Computed values

At the DFT (r2SCAN) level, CrSi2P4 (R3m) shows an enthalpy of formation of -0.24 eV atom⁻¹.

At the DFT (r2SCAN) level, Pt2BiSb3 (R-3) shows an enthalpy of formation of -0.45 eV atom⁻¹.

According to DFT (r2SCAN), H at an interstitial site in Y6Mg23 (Fm-3m) (remark: in a cell of 29 atoms) has an E_bind (single H interstitial) of 0.83 eV and a volume occupied by a single inserted H atom of 0.5 Å³.

At the DFT (r2SCAN) level, the (02-1) K5Tl(CN2)3 surface (P1) shows a surface energy of 0.26 J m⁻².

According to DFT (r2SCAN), the (01-11) Ni2In2Ga surface (P-3m1) (no spin) has a work function φ of 4.28 eV.

According to DFT (r2SCAN), a neutral N vacancy in FeTi6N4 (Cmcm) (N-rich) has a defect formation enthalpy ΔHf of 3.59 eV.

According to DFT (r2SCAN), the (131) Fe2CoSi3 surface (Cmmm) has a work function φ of 4.83 eV.

At the DFT (r2SCAN) level, ZrWGe4 (P6422) shows an enthalpy of formation of -0.15 eV atom⁻¹.

At the DFT (r2SCAN) level, NaLi2As (Fm-3m) shows an ε∞ (r2SCAN) of 6.73.

At the DFT (r2SCAN) level, the (221) CsCl-type TiFe surface (no spin) shows a work function φ of 3.97 eV.

According to DFT (LDA), PdAu10ZnTl6As4P8 (Pm) has a calculated density of 10.35 g cm⁻³, an energy relative to competing phases of 86 meV per atom and a N(EF) of 0.28 per eV per atom.

According to DD-r2SCANH with spin-orbit coupling, TlGaF6 (R-3) has a calculated bandgap of 7.66 eV.

At the DFT (r2SCAN) level, Ca3ScAlSiS8 (Pc) shows a volume of 24.0 Å³/atom.

At the DFT (PBEsol) level, the (101) KPtGa6 surface (P4/mmm) shows a work function φ of 3.22 eV.

At the DFT (r2SCAN) level, Co3FeNbTe4 (Cm) shows a bulk modulus K of 58 GPa.

At the r2SCAN+U level, Mn2ScTaO6 (R3) shows a calculated density of 6.10 g cm⁻³ and an energy relative to competing phases of 2 meV per atom.